DFT results

According to DD-RSH-CAM, the Ar<sub>i</sub> defect in cubic ordered Ga<sub>0.25</sub>Al<sub>0.75</sub>P (#215) (ordered phase of the alloy) has a distance from the Ar atom to its nearest neighbour, Ga (charge +2) of 2.50 Å and a distance from the Ar atom to its nearest neighbour, Al (charge 0) of 2.50 Å.